compound  space group  case  theory  remark  result
V4Ni2P3  -  (010) thin film, ~10 Å thick ({10-10} of the parent hexagonal lattice), outermost V replaced by Ta  DFT-r2SCAN  -  density of states within about 0.2 eV of the Fermi level 0.695 states/eV per atom
HfVCo2Si2  Pmn21  -  SevenNet-0 (machine-learned potential)  -  shear modulus (Hill average) 58.49 GPa; Young's modulus (Hill average) 159.8 GPa; highest zone-centre vibration of the computed cell 405.4 cm⁻¹; energy of mixing from HfCoSi and VCoSi in the Pnma structure 9.212 meV/atom; Poisson's ratio (Hill average) 0.366; longitudinal speed of sound in a polycrystal 5.735 km/s
AgAuS2  C2/m  neutral Au monovacancy (VAu), 36-site supercell  DFT-r2SCAN  -  mean outward shift of the defect site's first shell of neighbours 0.226 Å; largest shift of a host atom 0.619 Å
TaCoTe5  Cmcm  2D slab, N = 2 layers  DFT-r2SCAN  -  work function 5.02 eV
H3Sn2PCO3Cl2  P-1  As replacing C (AsC), substituted fraction x = 1/4  DFT-HSE06  -  calculated widest gap near the Fermi level 1.689 eV; calculated gap between filled and empty levels 1.189 eV; net spin moment of the cell 1 μB; largest spin moment on one atom 0.164 μB
CdI2-type hafnium disulfide  -  Li replacing Hf (LiHf), substituted fraction x = 1/9  r²SCAN+rVV10  -  lattice constant a 3.637 Å; lattice constant c 5.670 Å; mean distance from the doped site to its 6 nearest neighbours 2.605 Å; change in volume per atom -3.221 %
orthorhombic copper germanate  Pmma  2D slab, 1L  HSE06+D3(BJ)  not the ground state  magnetic moment 0.20 μB per atom
Cd2HgZn3S6  P3m1  Cu replacing Zn (CuZn) (site 1 of 3), substituted fraction x = 1/12  DD-RSH-CAM  doubtful  net spin moment of the cell 0.000 μB; largest spin moment on one atom 0.075 μB
TaVO5  Pnma  Cr replacing vanadium (Cr_V), substituted fraction x = 1/4  DFT-r2SCAN  -  net spin moment of the cell 1 μB; largest spin moment on one atom 0.767 μB
SrMgZnGa2  I-4m2  Al substituting for Ga, 25% Al  DFT-HSE06  -  density of states within about 0.4 eV of the Fermi level 0.374 states/eV per atom
Ca2Mg25Sc18Ru9  Pm  far pair  r²SCAN+D3(BJ)-ATM  -  density of states within about 0.4 eV of the Fermi level 0.422 states/eV per atom; interaction energy of the pair (negative for attraction) 0.035 eV
Cu2RhI6  R-3  -  PBEsol+DMFT  -  largest lasting moment of a d shell in the paramagnet 0.000 μB; largest instantaneous moment of a d shell 1.120 μB; mass enhancement of the quasiparticles 1.003